When C₁₂H₉ClN₂S [P1̄] is calculated with r2SCAN+rVV10, the mean electron mass is 4.00 electron masses.

We ran r2SCAN meta-GGA on BaAg2AlF8 [P-1] and found that its bulk modulus is 49 GPa.

We ran r2SCAN meta-GGA on intermetallic TiWNi₆ [P6̄m2] and found that its unscreened plasma energy of free electrons is 3.13 eV, its lowest plasmon is 15.52 eV, its sunlight absorbed by an opaque piece is 37 %, its daylight through a 10 nm film is 9 %, its width of hyperbolic range is 0.00 eV and its mean interband ε2 from 800 to 2500 nm is 40.

We ran r2SCAN meta-GGA on LiLa2Ir4Ge3 [P-4m2] and found that its plasma frequency is 3.26 eV, its rms Fermi velocity is 4.13 ×10⁵ m/s, its resistivity times mean free path is 20.3 ×10⁻¹⁶ Ω m², its lowest plasma frequency is 2.87 eV, its highest plasma frequency is 3.44 eV and its resistivity times mean free path along best axis is 18.3 ×10⁻¹⁶ Ω m².

When Ca2Mg4Zn3 [C2/m] is calculated with r2SCAN meta-GGA, the elastic constant (C44) is 21.5 GPa, the elastic constant (C55) is 19.7 GPa, the elastic constant (C66) is 18.6 GPa, the elastic constant (C15) is -4.3 GPa, the elastic constant (C25) is 7.8 GPa and the elastic constant (C35) is 1.6 GPa.

When La₃Pd₇P₄ (lanthanum palladium phosphide) [C2/m] is calculated with r2SCAN meta-GGA, the mean Bader charge (La) is 1.66 e, the mean Bader charge (Pd) is -0.32 e and the mean Bader charge (P) is -0.69 e.

We ran r2SCAN+U+rVV10 on FeBr2Cl [Imm2] and found that its electron mass (along a) is 9.5 m_e and its electron mass (along c) is 12 m_e.

When intermetallic CaPd₂Sn₂ [P4/nmm] is calculated with r2SCAN meta-GGA, the mean Bader charge (Ca) is 1.46 e, the mean Bader charge (Pd) is -0.91 e and the mean Bader charge (Sn) is 0.18 e.

We ran r2SCAN meta-GGA on intermetallic CrFe₃ [Pm3̄n] and found that its states at the Fermi level per eV per atom of its element (Cr 3d) is 0.61 and its states at the Fermi level per eV per atom of its element (Fe 3d) is 0.37.

We ran r2SCAN meta-GGA on Ca₄GeSb [P4/mmm] and found that its nearest neighbours (Ca–Ge) is 3.08 Å and its nearest neighbours (Ca–Sb) is 3.22 Å.

When BaSi6 [Im-3m] is calculated with r2SCAN meta-GGA, the bulk modulus is 77 GPa.

When RbGeI₃ [P2₁2₁2₁] is calculated with r2SCAN+rVV10, the calculated band gap is 2.4 eV.

When Y2Ag3Al5 [Ibam] is calculated with r2SCAN meta-GGA, the mean Bader basin volume (Y) is 17.1 Å³, the mean Bader basin volume (Ag) is 29.4 Å³ and the mean Bader basin volume (Al) is 14.8 Å³.

We ran r2SCAN meta-GGA on Pr₂US₅ (praseodymium uranium sulfide) [Pnma] and found that its energy of formation is -2.2 eV per atom.

We ran r2SCAN meta-GGA on Ni3CuSi6 [R-3m] and found that its states at the Fermi level per eV per atom of its element (Ni 3d) is 0.12, its states at the Fermi level per eV per atom of its element (Cu 3d) is 0.092 and its states at the Fermi level per eV per atom of its element (Si 3p) is 0.14.

We ran r2SCAN meta-GGA on intermetallic CaScZn₂ [P4/mmm] and found that its quadrupole coupling size (Sc) is 12.4 MHz, its highest NQR line (Sc) is 2.66 MHz, its field gradient Vzz (Zn) is -0.54 ×10²¹ V/m², its field gradient's asymmetry (Zn) is 0.00, its quadrupole coupling size (Zn) is 1.61 MHz and its highest NQR line (Zn) is 0.482 MHz.

We ran r2SCAN meta-GGA on ordered Mg₀.₅Zn₀.₅Zr [P4mm] and found that its nearest neighbours (Mg–Zn) is 2.81 Å, its nearest neighbours (Zr–Zn) is 2.93 Å and its nearest neighbours (Zr–Zr) is 3.14 Å.

When AgCO₂N₆ [P2/c] is calculated with r2SCAN meta-GGA, the hole mass (at 7° from the normal to the bc plane) is 1.5 m_e, the hole mass (along b) is 3.2 m_e and the hole mass (at 7° from c) is 4.2 m_e.

When Ti2CBi [P63/mmc] is calculated with r2SCAN meta-GGA, the states at the Fermi level per eV per atom of its element (Ti 3d) is 1.24, the states at the Fermi level per eV per atom of its element (C 2p) is 0.052, the states at the Fermi level per eV per atom of its element (Bi 6s) is 0.020 and the states at the Fermi level per eV per atom of its element (Bi 6p) is 0.37.

When SrIn₂F₈ (strontium indium fluoride) [C2/m] is calculated with r2SCAN meta-GGA, the bulk modulus is 107 GPa.

We ran r2SCAN+rVV10 on C₃H₁₂BiCl₃N₆S₃ [Cc] and found that its field gradient Vzz (Bi) is -4.02 ×10²¹ V/m², its field gradient's asymmetry (Bi) is 0.62, its quadrupole coupling size (Bi) is 41.1 MHz and its highest NQR line (Bi) is 6.62 MHz.

When SnSbAs₂ [Cm] is calculated with r2SCAN+rVV10, the colour CIELAB (L*) is 89, the colour CIELAB (a*) is -1, the colour CIELAB (b*) is -1 and the colour CIELAB (C*) is 1.

When intermetallic Ti₂Ir₃Zn [P4/mmm] is calculated with r2SCAN meta-GGA, the states at the Fermi level per eV per atom of its element (Ti 3d) is 0.97, the states at the Fermi level per eV per atom of its element (Ir 5d) is 0.40 and the states at the Fermi level per eV per atom of its element (Zn 3d) is 0.008.

When C19H30I2N5Rh [P1] is calculated with r2SCAN+rVV10, the energy of formation is -0.1 eV per atom.

When AcMgSnH (actinium magnesium tin hydride) [P4/nmm] is calculated with r2SCAN meta-GGA, the volume is 23 Å³ per atom.

When BaMnPoO₆ [P312] is calculated with r2SCAN meta-GGA, the energy of formation is -1.8 eV per atom.

We ran r2SCAN meta-GGA on intermetallic Y₃Sc₂ [R3̄m] and found that its bulk modulus is 42 GPa.

We ran r2SCAN+U+rVV10 on Ge₂VF₈ [P1̄] and found that its bulk modulus is 16 GPa.

We ran r2SCAN meta-GGA on La2Pd6AlB [R-3m] and found that its field gradient Vzz (La) is 0.42 ×10²¹ V/m², its field gradient's asymmetry (La) is 0.00, its quadrupole coupling size (La) is 2.12 MHz, its highest NQR line (La) is 0.453 MHz, its field gradient Vzz (Pd) is 9.80 ×10²¹ V/m² and its field gradient's asymmetry (Pd) is 0.87.

When LiZnBr3 [P21/m] is calculated with r2SCAN+rVV10, the energy above hull is 29 meV/atom, the cohesive energy is 2.82 eV/atom and the density is 3.89 g/cm³.

When Ca₅Sn₂N₆ (calcium tin nitride) [C2/m] is calculated with r2SCAN meta-GGA, the elastic constant (C11) is 140 GPa, the elastic constant (C12) is 43.7 GPa, the elastic constant (C13) is 47.7 GPa, the elastic constant (C22) is 163 GPa, the elastic constant (C23) is 37.7 GPa and the elastic constant (C33) is 173 GPa.

When Cu3Cr(PO4)4 [Pm] is calculated with r2SCAN+U, the electrons per atom (filled shells, O 2p) is 5.0 and the band centre from the valence band top (filled shells, O 2p) is -3.36 eV.